* wurtzite ZnO [P63mc], C on O's site, charge +1, spin 3/2, about C3v symmetry, nucleus: Zn with 4 O at 1.96 to 1.98 Å, 3.8 Å from the atom with the most spin, mean of 3 alike: PBEsol on HSE06 geometries (remark: this charge is never the stable one; the isotropic part lacks core polarization) isotropic ⁶⁷Zn hyperfine coupling a -0.87 MHz, axial ⁶⁷Zn hyperfine coupling b (A∥ = a + 2b) 0.07 MHz